DFT results

compound, space group, case, functional, remark, result
alpha-Mg2V2O7, -, "Pm substitutional on Mg (Pm_Mg), at (0.31, 0.11, 0.18) on a 4e lattice site", r2SCAN with HSE06 band edges, further charges may be stable, "spectral width of the emission at T = 300 K (h⁺ capture, initial q = 0) 0.46 eV"
Na3AsS3, P2_13, "Mg substitutional on Na (MgNa), crystallographic site 4a located at 0.82, 0.82, 0.82", r2SCAN with HSE06 band edges, further charges may be stable, "spectral width of the emission at T = 300 K (h⁺ capture, initial q = -1) 0.46 eV"
Zn8Se7S, F-43m, native S interstitial (S_i), r2SCAN with HSE06 band edges, -, FWHM at 300 K of the luminescence from electron capture by a centre of charge +1 0.30 eV
perovskite YGaO3, Pnma, Mg substitutional on Y (MgY), r2SCAN with HSE06 band edges, -, FWHM at 300 K of the luminescence from electron capture by a centre of charge 0 0.71 eV
CuPt-ordered Ga2AsP, R3m, "Cr substitutional on Ga (CrGa), crystallographic site 3a located at 0, 0, 0", r2SCAN with HSE06 band edges, -, "spectral width of the emission at T = 300 K (h⁺ capture, initial q = -1) 0.20 eV"
Li2PdO2, Immm, Pd on the Li site (PdLi), r2SCAN with HSE06 band edges, -, FWHM at 300 K of the luminescence from electron capture by a centre of charge +1 0.39 eV
alpha-Mg2SiO4, -, native Si interstitial (Si_i), r2SCAN with HSE06 band edges, further charges may be stable, FWHM at 300 K of the luminescence from electron capture by a centre of charge +3 0.84 eV
MgSn(BO3)2, R-3, interstitial O, r2SCAN with HSE06 band edges, further charges may be stable, "spectral width of the emission at T = 300 K (h⁺ capture, initial q = -2) 0.75 eV"
CaMg2Bi2, P-3m1, Fe substitutional on Mg (FeMg), r2SCAN+rVV10 with HSE06 band edges, -, "spectral width of the emission at T = 300 K (h⁺ capture, initial q = -1) 0.24 eV"
AgCdAlTe3, Cm, Si substitutional on Al (SiAl), r2SCAN+rVV10 with HSE06 band edges, -, "spectral width of the emission at T = 300 K (h⁺ capture, initial q = 0) 0.33 eV"
Mg2SnGeN4, Pmn2_1, Mg on the Sn site (MgSn), r2SCAN with HSE06 band edges, -, FWHM at 300 K of the luminescence from electron capture by a centre of charge -1 0.48 eV
Sr2GaNbO6, I4/m, Si substitutional on Ga (SiGa), r2SCAN with HSE06 band edges, further charges may be stable, "spectral width of the emission at T = 300 K (h⁺ capture, initial q = 0) 0.64 eV"